Calculated properties

| Compound | Symmetry | Case | Theory | Remark | Result |
|---|---|---|---|---|---|
| Co2Ni3Cu | P-3m1 | (0001) surface, 12.1 Å film | PBEsol+DMFT | - | maximum dynamically screened moment of a d shell in the paramagnetic state 1.139 μ_B; maximum instantaneous local moment of a d shell 1.690 μ_B; quasiparticle mass enhancement 1/Z 2.825 |
| Fe5B2Si | I4/mcm | platinum atom occupying a silicon lattice site, 1 in every 4 substituted | PBEsol+DMFT | - | maximum dynamically screened moment of a d shell in the paramagnetic state 1.186 μ_B; maximum instantaneous local moment of a d shell 2.068 μ_B |
| Nb2WMo6 | C2/m | - | PBEsol+DMFT | - | maximum dynamically screened moment of a d shell in the paramagnetic state 0.068 μ_B; maximum instantaneous local moment of a d shell 1.754 μ_B; quasiparticle mass enhancement 1/Z 1.083 |
| B19′ TiNi | - | (001) face, 4.6-Å-thick slab | PBEsol+DMFT | - | maximum dynamically screened moment of a d shell in the paramagnetic state 0.194 μ_B; maximum instantaneous local moment of a d shell 1.669 μ_B; quasiparticle mass enhancement 1/Z 1.267 |
| alpha-TeO2 | - | ruthenium atom occupying a tellurium lattice site, 1 in every 8 substituted | PBEsol+DMFT | - | maximum dynamically screened moment of a d shell in the paramagnetic state 1.760 μ_B; maximum instantaneous local moment of a d shell 2.094 μ_B |
| NiMg5O6 | C2/m | - | PBEsol+DMFT | - | maximum dynamically screened moment of a d shell in the paramagnetic state 1.883 μ_B; maximum instantaneous local moment of a d shell 1.912 μ_B |
| MnSrF5 | C2/c | oxygen atom occupying a fluorine lattice site (site 1 of 3), 1 in every 20 substituted | PBEsol+DMFT | not the ground state | maximum dynamically screened moment of a d shell in the paramagnetic state 3.920 μ_B; maximum instantaneous local moment of a d shell 3.968 μ_B |
| TiSi4C5 | I-4 | - | PBEsol+DMFT | - | maximum dynamically screened moment of a d shell in the paramagnetic state 0.000 μ_B; maximum instantaneous local moment of a d shell 1.409 μ_B |